Simulation summary

| compound | symmetry | system | theory | remark | result |
|---|---|---|---|---|---|
| GaP | F-43m | Mg_Ga at the Ga core of the 30° Shockley partial dislocation, Burgers vector 1/6⟨112⟩, line along ⟨110⟩, glide plane (111), core structure: glide set, with its core atoms paired along the line, one defect per 15.4 Å of line | HSE06 on r2SCAN geometries | not checked against measurements; includes the potential of a charged line, which depends on the cell | core-site defect level (+1/-1) above bulk E_v 1.04 eV |
| cleavage of the Si–N bond in the cluster model Si(OSiH3)3–NHSiH3 of silicon oxynitride by HF with H3PO4 in water | - | explicit solvation by 3 extra waters, 1 molar etchant in preassociated form, associative channel | r2SCAN-D4/SMD//B3LYP-D4 | this method missed its lab check; ωB97M-V's Si-N barriers are far below those from measured etch rates | overall free-energy barrier ΔG‡ (25 °C, largest climb from the reactants or any earlier minimum) 50.8 kJ mol⁻¹; log10 of the reaction rate per bond in 1/s from the Eyring equation at 25 °C with the preassociated etchant complex at 1 M 3.9 |
| the reaction SiCl4* → SiCl3* + Cl* on Ru/Si-terminated CsCl-type RuSi(110) precovered with 3.1 PF3 per nm² | - | 0.97 nm² cell | rev-vdW-DF2 | this method missed its lab check on clean surfaces' barriers; DFT didn't follow the whole path | E_a from the adsorbed reactant 0.97 eV; E_TS − E(gas-phase reactant) 0.52 eV |
| hydroxylated hexagonal La2O3(0001), with 10.0 OH per nm² | - | I atom (bonded to 2 La of the surface; accepting 2 H bonds from O) of reacted SiH2I2 (split into H2ISi (on O) and I (on La)), coverage 0.83 per nm² | HSE06 ΔSCF on r2SCAN+rVV10 geometries | not checked against measurements; one of several forms of this termination; the surface is metastable, as it has a lower form; other products may be lower; a little less sure, as it converged slowly | I 3d5/2 core-electron binding energy shift (ΔCEBE) relative to I bound to Si in an isolated SiH2I2 molecule -4.11 eV |
| reaction cyclo[C(CH3)(SiCl)CHCHCHCH]* → cyclo[C(CH3)(Si)CHCHCHCH]* + Cl* on Si-terminated ZrSi2(021) (axes c < a < b) | - | - | rev-vdW-DF2 | - | Si-Cl bond length in the transition state (breaking bond) 2.73 Å; ν‡ (magnitude of the imaginary frequency, fixed slab) 111 1/cm; q_ads(TS), net Bader charge -0.62 e; ZPVE correction to the forward barrier height 0.02 eV |
| reaction Ir(Me-amd)(CO)2* → Ir(CO)2* + Me-amd* on Ir(111) precovered with 7.4 O per nm² | - | 1.61 nm² cell, Me-amd: N,N'-dimethylacetamidinate | harmonic transition-state theory on r2SCAN+rVV10//rev-vdW-DF2 | the same calculation in rev-vdW-DF2 missed its lab check on clean surfaces' barriers; DFT didn't follow the whole path; may be too fast, as any rise to the separated fragments isn't counted | log10 k_f(200 °C) in s⁻¹ 3.0; log10 k_f(300 °C) in s⁻¹ 4.9; log10 k_f(400 °C) in s⁻¹ 6.3; log10 of the probability of reaction per impinging gas molecule at 300 °C, provided the layer does not block it 0.0 |
| adsorbate-free Pt (111) facet | - | C atom (bonded to N and 2 C, and to Pt of the surface) of intact adsorbed aniline, 0.94 nm⁻² coverage | PBEsol ΔSCF on r2SCAN+rVV10 geometries | its lab check passed, but had no case like this | C 1s binding energy (referenced to the Fermi level, calibrated to one measured line) 285.59 eV |
| NbAl3 | I4/mmm | V_Nb–N complex, Nb vacancy creation plus N insertion beside 5 Al, chemical potentials set by N2 gas and pure niobium | r²SCAN | not checked against measurements | E_sol (no ZPE) 2.15 eV; ZPE-corrected solution energy 2.16 eV |
| oxidation of the Si–Si bond in the silicon cluster model SiH(SiH3)2-SiH3 by HO2⁻ in aqueous solution | - | non-concerted oxidation, 1 mol dm⁻³ etchant, no further explicit water molecules | ωB97M-V/C-PCM//B3LYP-D4 | this method missed its lab check; with so few waters the separated reactants lie too high, so the etchant seems too reactive | reactant-complex free energy at 25 °C, referenced to the free reactants 28.8 kJ mol⁻¹; Gibbs energy of the addition intermediate at 25 °C measured from the isolated reactants -35.6 kJ mol⁻¹; G(TS2) − G(separated reactants) at 25 °C (TS2: Si–O formation, Si–Si and O–O cleavage) -9.9 kJ mol⁻¹; Gibbs free energy of the product complex relative to the separated reactants at 25 °C -520.1 kJ mol⁻¹ |
| CO2 adsorbed at the bare (10-10) facet of GaN | - | non-dissociative adsorption, θ = 1.01 nm⁻² | RPBE-D3//r2SCAN+rVV10 | not checked against measurements | adsorption energy, negative when adsorption is favourable -1.29 eV |
| rock-salt PbSe | Fm-3m | B_i, μ_i = μ_i(pure element) for every species | r2SCAN+rVV10 with HSE06 band edges | a lower state may be missing; not checked against measurements | formation energy for E_F in the middle of the band gap 2.62 eV; thermodynamically stable charge state at E_F = E_VBM + E_g/2 3 e |
| α-SiO2 (cristobalite) (101) functionalized with 4.9 NH2 groups per nm² | - | etch step (*O)3SiF + H2O(g) → (*O)2SiF(OH) + *OH (H2O breaking the Si-O back bond), 1.63 nm² surface cell | r2SCAN+rVV10 | the surface is metastable, as it has a lower form | out-of-plane dipole change per cell with the reaction products still adsorbed (relative to the surface before reaction, positive outwards) 0.05 e Å |
| tetragonal (P42/nmc) ZrO2 with Er on 6.25% of the cation sites and compensating vacancies on 1.56% of the O sites | - | clamped to the polar phase's (111) plane at -2% biaxial strain, in its own lowest orientation, one quasi-random Zr30Er2O63 cell | DFT-LDA | the same calculation in r2SCAN+rVV10 missed its lab check | total energy difference with respect to the Pca2_1 ferroelectric film -37.9 meV per formula unit |
| HfN | Fm-3m | Sb_N | optB86b-vdW on r2SCAN geometries | not checked against measurements | solution energy of Sb relative to bulk Sb and N2 10.17 eV |
| bare Pd(111) | - | surface Pd atom (bonded to H and 9 Pd; level with the adsorbate-free surface's top heavy atom; one of 3 alike) beside the adsorbed product of the step N2H4 → NHNH2* + H* (N2H4 dissociates at a bond to H), coverage 0.95 per nm² | RPBE ΔSCF on r2SCAN+rVV10 geometries | the product may have lower forms | Pd 3d5/2 binding energy (referenced to the Fermi level, calibrated to one measured line) 335.02 eV; ΔE_B(Pd 3d5/2) relative to the substrate line -0.07 eV |
| lead at the Σ5 (210)[001] symmetric tilt grain boundary in bcc molybdenum | - | areal solute density 1/0.89 nm⁻² | GGA-PBEsol | only its sign in r2SCAN was checked against measurements | change in Griffith work of interfacial separation per solute atom (Rice-Wang, negative if embrittling), solute at the energetically preferred site on either fracture surface -2.76 eV |
| amorphous InGaO_x (In/Ga = 1/5) | - | O atom (bonded to 1 In and 2 Ga at 1.82 to 2.21 Å) (the 3rd highest in coupling of 3 such), undefected host, quenched structure no. 6 | HSE06 on r2SCAN geometries | such values missed their lab check; a learned potential made the glass | ¹⁷O C_Q 4.42 MHz |
| the reaction SiClF2* → SiF2* + Cl* on Si-terminated HfSi(210) (axes b < c < a) | - | - | harmonic transition-state theory on optB88-vdW//rev-vdW-DF2 | the same calculation in rev-vdW-DF2 missed its lab check on barriers | log10 k_f(200 °C) in s⁻¹ 12.2; log10 k_f(300 °C) in s⁻¹ 12.3; log10 k_f(400 °C) in s⁻¹ 12.4; log10 k_b (s⁻¹ per site, unit coverages) at 300 °C 11.2 |
| O interstitial defect in the vicinity of the monoclinic HfO2(001)/a-SiO2 interface | - | 5.1 Å into the monoclinic HfO2 from interface 2, bonded to 3 Hf + 1 O at charge +2, bonded to 3 Hf at charge -2 | HSE | one site in one model; the defect moves or rebonds away from this site; not converged with the cell's size; this method missed its lab check; includes rebonding | mass-weighted displacement ΔQ between charge states +2 and 0 18.3 amu^½ Å |
| SiHCl3 on Ni/Si-terminated NiSi(111) + 1.9 dmap/nm² precoverage | - | 1.54 nm² cell, dmap: 1-dimethylamino-2-propoxide | r2SCAN+rVV10//rev-vdW-DF2 | the same calculation in rev-vdW-DF2 missed its lab check on clean surfaces; the layer has a lower arrangement that the search missed | surface binding energy of the adsorbate, E_b (negative if bound) -0.42 eV |
| TiN(001)/monoclinic HfO2(010)/TiN(001) capacitor with excess oxygen (7.5 atoms/nm²) | - | N atom (bonded to 1 N at 1.40 Å and 3 Ti at 2.01 to 2.07 Å; 2.6 Å from the defect's centre; in the electrode's outer plane) at interstitial O (0.3 Å into the electrode from the electrode's outer plane) in a stack | r2SCAN ΔSCF | atoms' shifts narrowly missed their lab check; one small model of the interface; includes a wider rearrangement of the stack; atoms move off their sites | ΔBE (N 1s, same atom, with defect minus without) 1.50 eV |
| 2H-WS2:V (P63/mmc, [V] = 5.7×10²⁰ cm⁻³, 3.12% of W sites) | - | bulk layered solid, periodic dopant array in the neutral charge state, lattice constrained to that of the undoped solid (r2SCAN+rVV10) | r2SCAN on r2SCAN+rVV10 geometries | the same calculation in HSE06 missed its lab check | change in conductivity effective mass on including SOC (pristine host, rigid-band model, same hole density) 1 % |
| gas-phase reaction [CaMe2]2 → 2 CaMe2 | - | - | a collision-limit estimate on ωB97M-V//PBE0-D3(BJ) | not checked against measurements | log10 of an upper bound on the high-pressure rate constant in s⁻¹ at 200 °C -3.2; log10 of an upper bound on the high-pressure rate constant in s⁻¹ at 300 °C 0.7; log10 of an upper bound on the high-pressure rate constant in s⁻¹ at 400 °C 3.5 |
| amorphous InGaO_x (In/Ga = 1/2) | - | O atom (bonded to 2 In and 1 Ga; 3.10 Å from the defect) at an O vacancy (charge +2; the missing O was bonded to 3 Ga; nearest metals Ga at 2.1 Å, Ga at 2.4 Å, Ga at 2.5 Å, In at 3.2 Å and Ga at 3.3 Å) | LAK on r2SCAN geometries | such values missed their lab check; a learned potential made the glass | ¹⁷O C_Q 5.32 MHz |